Computed values

DFT-PBE predicts that ScCdInO4 (space group #160) (remark: doubtful) has a hole effective mass m_h* harmonically averaged over directions of 2.344 m0.
DFT-PBE gives the (100) surface of InTaO2S2 (space group #65) (film thickness 6.8 Å) a CBM depth below vacuum of 6.4 eV.